Calculated properties

| compound | theory | result |
|---|---|---|
| boron diffusion step along Si(2+)-O-Ge, where Si(4+) is replaced by Ge, at the SiO2-on-Si(001) interface with -5.0% applied strain (model B, across 28, Si-O-Si angle 158 degrees) | PET-MAD (a learned potential) | defect formation energy E_form, taking the atom in crystalline silicon as the reference 1.83 eV; reaction energy ΔE for the diffusion step -1.14 eV |
| O–Si⁴⁺–O migration pathway for P around site 140 of amorphous SiO2 sample A (Si–O–Si angles of 174° and 145°) | PET-MAD (a learned potential) | defect formation energy E_form, taking the atom in crystalline silicon as the reference 3.70 eV; reaction energy ΔE for the diffusion step -0.254 eV |
| B migration along Ge–O–C (Ge on a Si²⁺ site, C on a Si³⁺ site) at the Si(001)/SiO2 interface under +5.0% strain (model B, across bridge 19, Si–O–Si angle 148°) | HSE06 (VASP, on relaxed structures) | defect formation energy E_form, taking the atom in crystalline silicon as the reference 1.57 eV; reaction energy ΔE for the diffusion step -1.38 eV |
| N hopping along Ge(for Si⁰)-Si¹⁺-S(for O) at a Si(111)/SiO2 interface, model A (entry 19: Si-Si 2.30 Å, Si-O-Si 135°) at +3.0% strain | PET-MAD (a learned potential) | defect formation energy E_form, taking the atom in crystalline silicon as the reference -1.46 eV; energy barrier for the hop 2.24 eV |
| Si diffusion step via Si(0)–Si(3+)–O at the Si(001)–SiO2 interface with roughness (entry 25, with Si–Si distance 2.37 Å and Si–O–Si angle 141°) | PET-MAD (a learned potential) | defect formation energy E_form, taking the atom in crystalline silicon as the reference 3.40 eV; reaction energy ΔE for the diffusion step -0.469 eV |
| Bi hopping along Si⁰-Si³⁺-O at a Si(001)/SiO2 interface, model B (entry 5: Si-Si 2.34 Å, Si-O-Si 137°) at +6.0% strain | PET-MAD (a learned potential) | defect formation energy E_form, taking the atom in crystalline silicon as the reference -0.188 eV; energy barrier for the hop 0.909 eV |
| As hopping along Si⁰-Si³⁺-O at a Si(111)/SiO2 interface, model A (entry 13: Si-Si 2.34 Å, Si-O-Si 133°) at -9.5% strain | PET-MAD (a learned potential) | defect formation energy E_form, taking the atom in crystalline silicon as the reference 2.44 eV; reaction energy ΔE for the diffusion step 2.11 eV |
| Cs hopping along O-Al(for Si⁴⁺)-O in amorphous SiO2, model A (around 79: Si-O-Si 137° and 138°) | PET-MAD (a learned potential) | defect formation energy E_form, taking the atom in crystalline silicon as the reference -10.6 eV; reaction energy ΔE for the diffusion step 0.168 eV |
| nitrogen diffusion step along an O-Si⁴⁺-O unit in +4.5%-strained amorphous SiO2 (structure A, around site 59, 133° and 174° Si-O-Si bridges) | PET-MAD (a learned potential) | defect formation energy E_form, taking the atom in crystalline silicon as the reference 3.36 eV; reaction energy ΔE for the diffusion step 0.918 eV |
| one Pb atom moving from O to O past the Ge-substituted Si⁴⁺ site at the interface between (001) silicon and SiO2 (model A, Si-O-Si angles of 131° and 146° around site 5) under a strain of +4.2% | HSE06 (VASP, on a learned potential's structure) | defect formation energy E_form, taking the atom in crystalline silicon as the reference 1.16 eV; reaction energy ΔE for the diffusion step 0.141 eV |
| single Li atom hopping along the O–Si⁴⁺–O linkage around site no. 28 (θ(Si–O–Si) = 153°, 134°) at the model B Si(001)–SiO2 interface subjected to -1.5% strain | hybrid DFT (HSE06) | defect formation energy E_form, taking the atom in crystalline silicon as the reference -0.731 eV; reaction energy ΔE for the diffusion step -0.0691 eV |
| H migration along P–Si⁴⁺–O (P substituting for O) in amorphous SiO2 (model E, around site 31, Si–O–Si angles 120° and 120°) | PET-MAD (a learned potential) | defect formation energy E_form, taking the atom in crystalline silicon as the reference -2.49 eV; energy barrier for the hop 2.11 eV |